formula & space group & case & method & remark & energy relative to the P2/m ordering with 46% unlike pairs [meV per atom] \\
\hline
InTlNa2Br4 & Imma & - & HSE06 & doubtful: it includes the strain energy of another functional's geometry & 2.250 \\
MgSr2BaTe4 & Imma & - & LDA & doubtful: it includes the strain energy of another functional's geometry & 0.04 \\
Sc4PAsBi2 & Imma & C2/m ordering, 46% unlike pairs & GGA-PBEsol & - & 6.574 \\
Sr2HfZrP4 & Imma & - & r²SCAN & - & 165.7 \\